First-principles data

Calculations on a neutral N interstitial in Ga4P3N in P-43m (32-atom cell) with PBE yield a DOS within ~0.4 eV of EF of 0.100 states/eV per atom. Calculations on a neutral arsenic vacancy in Cu2As in P4/nmm, #129 (supercell size: 24 atoms) with r2SCAN+rVV10 yield a DOS within ~0.4 eV of EF of 0.308 states/eV per atom. With PBEsol, we obtain for lead incorporated on the silver sublattice in CuAgLa2Si2 in P-6m2, #187 (1 out of 4) a DOS within ~0.4 eV of EF of 0.637 states/eV per atom. Calculations on GaAu5 in R32, #155 with PBEsol yield a DOS within ~0.4 eV of EF of 0.360 states/eV per atom. Calculations on Li substituting for Ag in Mg2PdAg in P4/mmm (1 in 8) with PBE yield a DOS within ~0.4 eV of EF of 0.357 states/eV per atom. Calculations on nitrogen incorporated on the oxygen sublattice (next to 1 Ir and 2 Ti) in IrTiO4 in Cmmm, #65 (1 out of 16) with PBE yield a DOS within ~0.4 eV of EF of 0.406 states/eV per atom. Calculations on scandium incorporated on the titanium sublattice in MoTiS2Se2 in P-6m2, #187 (1 out of 4) with GFN1-xTB (tight binding) yield a DOS within ~0.4 eV of EF of 0.538 states/eV per atom. Calculations on bismuth incorporated on the tellurium sublattice (site 2 of 4) in MoTe2 in P21/m, #11 (6.25% Bi doping) with LDA yield a DOS within ~0.4 eV of EF of 0.390 states/eV per atom.